{"compound": "monoclinic K2SnSbH", "space_group": "P21/m", "method": "r2SCAN+rVV10 shifted to the HSE06 gap", "n∞": 2.63, "optical dielectric constant": 6.92, "real refractive index (589 nm)": 3.26, "birefringence Δn at long wavelengths": 0.697, "Δn at 589 nm": 1.496, "direct absorption edge (α = 1 μm⁻¹) [eV]": 1.16}